compound  space group  system  functional  calculated lowest direct band-gap energy E_dir [eV]
CaGa2TiO6  R3  -  evGW@r²SCAN  6.471
GaBAs2  R3m, No. 160  at 5 GPa  M08-SO  3.508
Bi2Te2O7  C2/m, No. 12  -  TASK  4.190
ScZn3GaO6  R3m, No. 160  -  r²SCAN+D3(BJ)-ATM  2.159